Q: What does PET-OMat-S (machine-learned potential) give for TlHBr in Immm?
A: The E_form is -0.66 eV/atom.

Q: What does PET-MAD-S 1.6 (machine-learned potential) give for TlPS2Se2 in P1?
A: The E_form is -0.25 eV/atom.

Task: estimate the DFT-HSE06 result for TiIr2Ga in Fm-3m.
Answer: E_form -0.86 eV/atom

Q: What does AM05 give for Fe6PbSi in P4/mmm?
A: The E_form is 0.02 eV/atom.

Task: estimate the DFT-r2SCAN result for Ge3Si11 in R3m.
Answer: E_form 0.01 eV/atom

Q: What does DFT-HSE06 give for Zr3PdAl3Ge2 in P-62m (remark: doubtful: it includes the strain energy of another functional's geometry)?
A: The E_form is -0.78 eV/atom.

Task: estimate the mBEEF result for HfTi2S5Se in P3m1 (remark: doubtful: it includes the strain energy of another functional's geometry).
Answer: E_form -1.45 eV/atom

Q: What does DFT-r2SCAN give for TaVMn4Ga2 in I4/mmm (remark: doubtful)?
A: The E_form is -0.21 eV/atom.

Task: estimate the DFT-r2SCAN result for SrCdSbH in P3m1.
Answer: E_form -0.66 eV/atom

Task: estimate the DFT-PBEsol result for monoclinic ZrO2 in P2_1/c (remark: doubtful: two programs disagree under PBEsol).
Answer: E_form -3.52 eV/atom
In the lab, it shows a formation enthalpy of -1080 kJ/mol (monoclinic, 298 K).

Q: What does HSE06+D3(BJ) give for Ba2GeI6 in R-3m?
A: The E_form is -1.68 eV/atom.

Task: estimate the DFT-PBEsol result for VPd in Pmma.
Answer: E_form -0.20 eV/atom

Task: estimate the DFT (LDA) result for BS in Fm-3m.
Answer: E_form 0.56 eV/atom

Q: What does BLYP give for Mg2Zn3O5 in R-3m (remark: doubtful: it includes the strain energy of another functional's geometry)?
A: The E_form is -2.06 eV/atom.

Q: What does DFT-HSE06 give for NbTi2MoB4 in Amm2?
A: The E_form is -0.92 eV/atom.

Task: estimate the r²SCAN+D3(BJ)-ATM result for Mg2Lu3In in P-3m1.
Answer: E_form -0.25 eV/atom